First-principles data

[transition-state theory on optB88-vdW//r2SCAN+rVV10] amorphous SiO2 with 4.1 OH per nm², tricarbonyl(cycloheptatriene)molybdenum adsorbed on a full inhibitor layer of trimethoxy(propyl)silane (bound by Si(nPr)(OMe)3 + H* → SiC5H13O2* + CH4O; 2.8 per nm²), 1.45 nm² cell, gas at 10 Pa (remark: not checked against measurements; one patch of a glass that a learned potential made; the slab has a lower form; with estimated vibrations): common logarithm of the fraction of sites occupied by the intact molecule at equilibrium at 250 °C, disregarding reactions = -7.2